{"compound": "clean (111) facet of Pt", "system": "full inhibitor layer of butylphosphonic acid (bound by BuPO3H2 → PC4H10O3* + ½ H2), 1.67 nm² cell, 4.8 molecules per nm²", "method": "r2SCAN+rVV10", "remark": "this method missed its lab check on layers' densities and losses; the full layer is bonded otherwise than a lone molecule", "mean ΔE_r per molecule [eV]": -1.19, "ΔE_rxn for re-adsorbing the most weakly bound molecule [eV]": -1.61}
{"compound": "β-Si3N4(0001) surface with OH and NH densities of 6.0 and 6.0 nm⁻², respectively", "system": "full inhibitor layer of butanal (bound by butanal + H* → C4H9O*), 1.50 nm² cell, 6.0 molecules per nm²", "method": "rev-vdW-DF2//r2SCAN+rVV10", "remark": "r2SCAN+rVV10 missed its lab check on layers' densities and losses; the slab has a lower form; this layer may not form", "mean ΔE_r per molecule [eV]": -0.56, "ΔE_rxn for re-adsorbing the most weakly bound molecule [eV]": -0.29}
{"compound": "a-Al2O3 with a surface OH coverage of 7.2 per nm²", "system": "full inhibitor layer of (dimethylamino)trimethylsilane (bound by SiMe3(NMe2) + H* → SiC3H9* + C2H7N), 1.11 nm² cell, 2.7 molecules per nm²", "method": "rev-vdW-DF2//r2SCAN+rVV10", "remark": "r2SCAN+rVV10 missed its lab check on layers' densities and losses; one patch of a glass that a learned potential made; the slab has a lower form", "mean ΔE_r per molecule [eV]": -0.95, "ΔE_rxn for re-adsorbing the most weakly bound molecule [eV]": -0.95}
{"compound": "amorphous HfO2 with 6.7 OH per nm²", "system": "full inhibitor layer of chlorotrimethylsilane (bound by SiMe3Cl + H* → SiC3H9* + HCl), 1.19 nm² cell, 2.5 molecules per nm²", "method": "ωB97M-V//r2SCAN+rVV10", "remark": "r2SCAN+rVV10 missed its lab check on layers' densities and losses; one patch of a glass that a learned potential made", "mean ΔE_r per molecule [eV]": -0.29, "ΔE_rxn for re-adsorbing the most weakly bound molecule [eV]": -0.14}
{"compound": "clean (110) facet of W", "system": "full inhibitor layer of CF3COOH (bound by CF3COOH → C2OF3* + O* + ½ H2), 1.48 nm² cell, 3.4 molecules per nm²", "method": "optB88-vdW//r2SCAN+rVV10", "remark": "r2SCAN+rVV10 missed its lab check on layers' densities and losses; the first product reacted further", "mean ΔE_r per molecule [eV]": -3.83, "ΔE_rxn for re-adsorbing the most weakly bound molecule [eV]": -3.30}
{"compound": "bare Cu(111)", "system": "full inhibitor layer of pyrrole (bound by pyrrole → C4H4N* + ½ H2), 1.48 nm² cell, 4.0 molecules per nm²", "method": "RPBE//r2SCAN+rVV10", "remark": "r2SCAN+rVV10 missed its lab check on layers' densities and losses; the full layer is unfavourable at 200 °C and 100 Pa", "mean ΔE_r per molecule [eV]": 1.13, "ΔE_rxn for re-adsorbing the most weakly bound molecule [eV]": 1.40}
{"compound": "OH-terminated a-MoO3 (4.1 OH/nm²) as a model for molybdenum native oxide", "system": "full inhibitor layer of 3-hexyne (bound by hexyne + H* → C6H11*), 1.46 nm² cell, 2.7 molecules per nm²", "method": "optB88-vdW//r2SCAN+rVV10", "remark": "r2SCAN+rVV10 missed its lab check on layers' densities and losses; one patch of a glass that a learned potential made", "mean ΔE_r per molecule [eV]": -1.85, "ΔE_rxn for re-adsorbing the most weakly bound molecule [eV]": -1.76}
{"compound": "a-SiO2 with a surface OH coverage of 4.1 per nm²", "system": "full inhibitor layer of methanesulfonic acid (bound by MeSO3H + OH* → CH3SO3* + H2O), 1.45 nm² cell, 3.4 molecules per nm²", "method": "ωB97M-V//r2SCAN+rVV10", "remark": "r2SCAN+rVV10 missed its lab check on layers' densities and losses; one patch of a glass that a learned potential made; the slab has a lower form", "mean ΔE_r per molecule [eV]": -0.27, "ΔE_rxn for re-adsorbing the most weakly bound molecule [eV]": -0.20}